## cubic yttrium(III) oxide (#206), complex formed by substitutional Ca on the Y site and substitutional Ca on the Y site (Ca_Y–Ca_Y), charge -1, spin 1/2, on the Y site with 6 O at a mean 2.28 Å and the Y site with 6 O at a mean 2.28 Å, about C1 symmetry, nucleus: Ca with 6 O at 2.30 to 2.49 Å, part of the defect, 2.49 Å from the atom with the most spin
DD-PBE0 on HSE06 geometries results
remark: this charge is never the stable one; the isotropic part lacks core polarization
isotropic ⁴³Ca hyperfine coupling a: 1.44 MHz
axial ⁴³Ca hyperfine coupling b (A∥ = a + 2b): -0.24 MHz

## 4H-SiC (P63mc), Ca on Si's site, 4H polytype, charge -1, spin 1/2, on the quasi-cubic site of Si, about Cs symmetry, nucleus: Ca with 5 C at 2.23 to 2.95 Å, part of the defect, 2.23 Å from the atom with the most spin
DD-PBE0 on HSE06 geometries results
remark: the isotropic part lacks core polarization
isotropic ⁴³Ca hyperfine coupling a: -4.24 MHz
axial ⁴³Ca hyperfine coupling b (A∥ = a + 2b): -8.71 MHz

## wurtzite aluminium nitride, complex formed by substitutional Ca on the Al site and substitutional Ca on the Al site (Ca_Al–Ca_Al), charge 0, spin 1, about C1 symmetry, nucleus: Ca with 4 N at 2.18 to 2.25 Å, part of the defect, 2.21 Å from the atom with the most spin
DD-PBE0 on HSE06 geometries results
remark: the isotropic part lacks core polarization
isotropic ⁴³Ca hyperfine coupling a: -8.36 MHz
axial ⁴³Ca hyperfine coupling b (A∥ = a + 2b): -4.07 MHz

## baddeleyite (zirconium oxide), complex formed by substitutional Ca on the Zr site and an O-site vacancy (Ca_Zr–V_O), charge +1, spin 1/2, on the O site with 3 Zr at a mean 2.09 Å, about C1 symmetry, nucleus: Ca with 6 O at 2.21 to 2.33 Å, part of the defect, 2.27 Å from the atom with the most spin
HSE results
remark: this charge is never the stable one; the isotropic part lacks core polarization
isotropic ⁴³Ca hyperfine coupling a: 2.04 MHz
axial ⁴³Ca hyperfine coupling b (A∥ = a + 2b): -0.67 MHz